DFT results

LAK on r2SCAN geometries gives an In atom (bonded to 5 O; 2.97 Å from the defect) at an O vacancy (charge +2; the missing O was bonded to 1 Ga and 2 Zn; nearest metals Ga at 2.5 Å, Zn at 2.8 Å, Zn at 2.9 Å, In at 3.0 Å and Ga at 3.7 Å) in amorphous InGaZnO$_4$ with a low mass density of 4.75 g cm⁻³ (remark: such values missed their lab check, which had only other elements; a learned potential made the glass) a quadrupole coupling C_Q of ¹¹⁵In of -177 MHz. transition-state theory on rev-vdW-DF2//r2SCAN+rVV10 gives (cyclopentadienyl)tris(dimethylamido)hafnium adsorbed on a full inhibitor layer of methanesulfonic acid (bound by MeSO3H + OH* → CH3SO3* + H2O; 3.4 per nm²) on amorphous SiO2 with 4.1 OH per nm² (1.45 nm² cell, gas at 10 Pa) (remark: not checked against measurements; one patch of a glass that a learned potential made; the slab has a lower form; with estimated vibrations) a log10 of the equilibrium fractional coverage by the intact molecule, ignoring reactions (250 °C) of -9.6. transition-state theory on optB88-vdW//r2SCAN+rVV10 predicts that the reaction C6H12BO3* + H* → C6H13BO3 at a full inhibitor layer of pinacolborane (bound by HBpin + H* → BC6H12O2* + H2; 3.3 per nm²) on amorphous HfO2 with 6.7 OH per nm² (1.19 nm² cell) (remark: r2SCAN+rVV10 missed its lab check on layers' densities and losses; one patch of a glass that a learned potential made) has a Arrhenius activation energy of the forward reaction (250 °C) of 1.14 eV, a log10 of the rate constant of the forward reaction in s⁻¹ (250 °C) of 1.9, a log10 of the reverse rate constant in s⁻¹ (250 °C) of 9.5, a Arrhenius activation energy of desorption of the gaseous product (250 °C) of 1.52 eV and a log10 of the rate constant of desorption of the gaseous product in s⁻¹ (250 °C) of 4.0. rev-vdW-DF2//r2SCAN+rVV10 predicts that the reaction SnH3* + H* → SnH2* + H2(g) (elimination from an adsorbed fragment; the group's H leaves with the other site's H) at the two atoms of one dimer (Ge-SnH3 and Ge-H) on otherwise H-covered Si(001)-2×1 (2.36 nm² cell) (remark: not checked against measurements) has a reaction energy (to the separated products, at the best site found) of 0.73 eV. optB88-vdW//r2SCAN+rVV10 predicts that the reaction CoCp(CO)2 → Co(C5H5)(CO)* + CO* (CoCp(CO)2 = dicarbonyl(cyclopentadienyl)cobalt) at a full inhibitor layer of (dimethylamino)trimethylsilane (bound by SiMe3(NMe2) → SiC5H14N* + ½ H2; 1.9 per nm²) on bare Ru(0001) (1.57 nm² cell) (remark: not checked against measurements; from a constrained structure, not a true saddle; the inhibitors move aside, over an unknown barrier; the top may be a constrained point on the way into the layer) has a transition-state energy (relative to the separated reactants) of 0.49 eV. transition-state theory on optB88-vdW//r2SCAN+rVV10 gives tricarbonyl(cycloheptatriene)molybdenum adsorbed on a full inhibitor layer of 3-hexyne (bound by hexyne → C6H9* + ½ H2; 3.3 per nm²) on bare Mo(110) (1.54 nm² cell, gas at 10 Pa) (remark: not checked against measurements; with estimated vibrations) a log10 of the equilibrium fractional coverage by the intact molecule, ignoring reactions (250 °C) of -7.1. r2SCAN meta-GGA predicts that Mo at the Σ11 [1-10] symmetric tilt grain boundary with (113) boundary plane in fcc Ir (substitutional at Ir site, 2.72 solute atoms/nm²) (remark: the solute's site lies off the boundary plane) has a shortest Mo-Ir distance of 2.64 Å, a Bader charge of the Mo solute of 1.23 e and an expansion normal to the boundary, relative to the clean one of 0.01 Å. r2SCAN meta-GGA gives interstitial N next to interstitial N in 4H-SiC (space group P63mc) (4H polytype, charge -2, Cs symmetry, local vibrational mode: the 2nd highest of 6 found about its light atoms, mainly a stretch of C-N) (remark: further local modes may be missing) an isotope shift of the harmonic wavenumber (¹⁵N in place of ¹⁴N at both of the defect's N) of -19.7 cm-1 and an isotope shift of the harmonic wavenumber (¹³C in place of ¹²C at a C 1.44 Å from the defect's N) of -17.5 cm-1. HSE06+rVV10 on r2SCAN+rVV10 geometries gives one Na adatom on free-standing graphene with an alternating N,O rim-substituted divacancy (4 substituted sites) (remark: not checked against measurements; leaving the opening costs more) a barrier to pass through the sheet from where it lands of 1.04 eV. ωB97M-V//r2SCAN+rVV10 with a CCSD(T) cluster correction predicts that the etch step (*Si)3SiH + H2(g) → (*Si)2SiH2 + *SiH (H2 breaking the Si-Si back bond) on Si(111), with one H on each top Si atom (1.15 nm² cell) (remark: not checked against measurements) has an adsorption energy before reaction (negative if bound) of -0.03 eV and a reaction energy (from the separated reactants to the product) of 0.83 eV. scalar-relativistic Hartree-Fock gives an isolated pair of neutral Mg and Au atoms (lowest electronic state found, head-on collision, by centre-of-mass energy) (remark: not checked against measurements) a distance of closest approach (at 1 eV) of 1.977 Å, a distance of closest approach (at 3 eV) of 1.819 Å, a distance of closest approach (at 10 eV) of 1.574 Å, a distance of closest approach (at 30 eV) of 1.320 Å, a distance of closest approach (at 100 eV) of 1.039 Å and a distance of closest approach (at 300 eV) of 0.791 Å. HSE06 + a hydrogenic model with r2SCAN's band mass gives a Sn atom occupying an In lattice site in cubic In$_2$O$_3$ (Wyckoff 8a site, 6-fold coordinated by O, mean neighbour distance 2.18 Å) (remark: the host's gap may be too narrow; this method missed its lab check) a transition level above valence band (+1/0) of 2.58 eV and a transition level below conduction band (+1/0) of 0.03 eV. binary-encounter-Bethe (BEB) theory on Hartree-Fock orbitals with an ωB97M-V threshold predicts that gaseous InMe(NMe2)2 (name: bis(dimethylamido)(methyl)indium) (remark: not checked against measurements) has a peak total electron-impact ionization cross section of 22.8 Å² and an electron energy at the peak of the ionization cross section of 76 eV. r2SCAN-D4/SMD//B3LYP-D4 with no outer waters predicts that the aqueous equilibrium [Au(H2O)4]³⁺ + C2H7NO ⇌ [Au(C2H8NO)(OH)(H2O)2]³⁺ + H2O (ligand, in any protonation state: ethanolamine) (remark: the same calculation in ωB97M-V/SMD missed its lab check; the method's mean absolute error on like measurements is 8.8 log units; a structure keeps a stray imaginary mode) has a log10 of the binding constant at 25 °C of 30.5. HSE06 hybrid DFT gives V_O near the a-Al$_2$O$_3$/a-In$_3$GaZn$_2$O$_8$ interface (d = 0.4 Å from interface 2 into a-Al$_2$O$_3$, first shell 2 Al / 2 Zn, E$_F$ = E$_V$ (a-In$_3$GaZn$_2$O$_8$), μ ref. O$_2$ molecule) (remark: one site in one model; not checked against measurements) a formation energy (charge +1) of 3.15 eV and a formation energy (charge 0) of 5.38 eV. r2SCAN + spin-orbit coupling + Boltzmann transport with a constant mean free path predicts that BaGe (space group Cmcm, #63) (after r2SCAN structural relaxation, unit cell with c < a < b) (remark: the same calculation in r2SCAN missed its lab check; the mean Hall coefficient's sign depends on the scattering that is assumed; so anisotropic that a polycrystal's value can lie far from the mean) has an ordinary weak-field Hall coefficient at 295 K (negative if electron-like) (field along a) of -52.6 ×10⁻¹⁰ m³/C, an ordinary weak-field Hall coefficient at 295 K (negative if electron-like) (field along b) of 13.7 ×10⁻¹⁰ m³/C, an ordinary weak-field Hall coefficient at 295 K (negative if electron-like) (field along c) of -54.8 ×10⁻¹⁰ m³/C and an ordinary weak-field Hall coefficient at 295 K (negative if electron-like) (averaged over directions) of -31.2 ×10⁻¹⁰ m³/C.